| Compound | Symmetry | Method | Remark | Highest-frequency Γ mode without LO–TO splitting [cm^-1] |
|---|---|---|---|---|
| Mg2ZnO3 | No. 164 | DFT (LDA) | without LO-TO splitting | 634 |